Simulation summary

Q: What does DFT (LDA) give for a sheet of HfTiS6 [Pm] (1 layer) (remark: doubtful)?
A: The electron affinity is 5.55 eV.

Task: estimate the DFT-PBE result for SrMgAlTaO6 [F-43m].
Answer: volume 11.6 Å³/atom

Q: What does WC give for TiAl2 [Cmmm] (remark: doubtful: it includes the strain energy of another functional's geometry)?
A: The formation energy is -0.44 eV atom⁻¹.

Q: What does DFT (r2SCAN) give for ZrMo2N3 [Cmc21]?
A: The mean density of states in a window of roughly ±0.4 eV centred on E_F is 0.288 states/eV per atom.

Task: estimate the r2SCAN0 result for Ga3AsP2 [Cc].
Answer: theoretical energy gap 3.01 eV

Q: What does HSE06@PBE give for the (11-20) surface of BeZnO2 [P3m1] (5.9 Å film)?
A: The theoretical energy gap is 4.32 eV.

Task: estimate the DFT-PBEsol result for the (111) surface of pyrite-type PdSb2 (3.7 Å film).
Answer: mean density of states in a window of roughly ±0.4 eV centred on E_F 0.314 states/eV per atom

Q: What does revTPSS give for a (11-20)-cut slab of LaCuO2 (about 8 Å thick, with In for the outermost La)?
A: The electron affinity is 3.60 eV.

Q: What does DFT-PBE give for PbSnSTe [R3m]?
A: The lattice constant a is 4.387 Å, the lattice parameter c is 21.61 Å, the calculated density is 6.713 g/cc, the nearest-neighbor distance averaged over all atoms is 3.018 Å and the separation of the closest pair of atoms is 2.954 Å.

Task: estimate the WC result for the (100) surface of cuprostibite (Cu2Sb) (10.1 Å film).
Answer: workfunction 4.61 eV

Task: estimate the DFT (r2SCAN) result for the (10-10) surface of Ti2CN [P-3m1] (7.8 Å film) (remark: doubtful: it includes the strain energy of another functional's geometry).
Answer: surface energy γ 2.60 J/m2

Q: What does revPBE give for the (0001) surface of NiSi2 [P-3m1] (10.6 Å film)?
A: The mean density of states in a window of roughly ±0.2 eV centred on E_F is 0.469 states/eV per atom.

Task: estimate the DFT (r2SCAN) result for Al4GeO8 [C2/m].
Answer: CBM effective mass 0.43 mₑ

Q: What does revPBE give for MoW3O8 [P-6m2]?
A: The CBM effective mass is 0.65 mₑ.

Task: estimate the DFT (LDA) result for a neutral gold-on-indium antisite in AuAg9In2 [P4/mmm] (24-atom cell) (remark: doubtful).
Answer: mean density of states in a window of roughly ±0.4 eV centred on E_F 0.270 states/eV per atom

Q: What does DFT (LDA) give for the (001) surface of GaHg [P213] (5.7 Å film)?
A: The workfunction is 4.61 eV.

As measured, SrTiO3 (Pm-3m) has an electron affinity of 3.9 eV.
Task: estimate the DFT-PBE result for the (100) surface of tetragonal SrTiO3 (11.1 Å film).
Answer: electron affinity 3.64 eV

Task: estimate the DFT-PBE result for HfTa2C3 [P2/m].
Answer: mean density of states in a window of roughly ±0.4 eV centred on E_F 0.282 states/eV per atom

Q: What does DFT (r2SCAN) give for antimony-site silicon in Ge2SbGaTe5 [P3m1] (1 in 4)?
A: The mean density of states in a window of roughly ±0.4 eV centred on E_F is 0.303 states/eV per atom.

Task: estimate the DFT (r2SCAN) result for Al4P3As [Cm].
Answer: mean electronic dielectric constant ε_∞ 7.543 and long-wavelength index of refraction (isotropic average) 2.747

Q: What does DFT (r2SCAN) give for neutral interstitial oxygen in KFeCl4 [P21/c] (24-atom cell, from the pure elements)?
A: The energy of formation is 0.65 eV.

Task: estimate the WC result for the (010) surface of CoCuGeSi [Pmn21] (16.9 Å film) (remark: doubtful: it includes the strain energy of another functional's geometry).
Answer: surface energy γ 1.83 J/m2

Task: estimate the vdW-DF-C09 result for a neutral vacancy on the arsenic sublattice (site 2 of 2) in Cs3As5O9 [P31m] (34-atom cell, from the pure elements) (remark: doubtful: it includes the strain energy of another functional's geometry).
Answer: energy of formation 4.08 eV

Task: estimate the MACE-MPA-0 (machine-learned potential) result for a neutral vacancy on the oxygen sublattice (5-fold site) in BaTiO3 [Cmm2] (under +2.4% of biaxial strain in the (110) plane, 40-atom cell, from the pure elements).
Answer: energy of formation 4.74 eV